First-principles data

Q: What does HSE give for BaSrHf2O6 (R3)?
A: The calculated minimum direct band gap is 6.133 eV.